Calculated properties

When a free-standing (001) film of 6 cation layers cut from polar orthorhombic (Pca21) Hf0.5Zr0.5O2 (polar axis c, Hf and Zr in alternate planes, with 3 H2O taken up on each face per 26 Å² cell, faces named by its polarization as cut) is calculated with one-shot HSE06 on r²SCAN+rVV10 orbitals and geometries (remark: not checked against measurements; the film left that phase as it relaxed, and what it became depends on the search; some molecules are loosely bound and turn easily; sensitive to the arrangement of H; the k-mesh can miss a band edge), the ionisation energy I of the surface with negative bound charge is 5.81 eV, the EA of the positively polarized surface is 1.61 eV, the electron affinity (negative polarization face) is 0.75 eV and the calculated bandgap energy (counting any surface states) is 5.06 eV.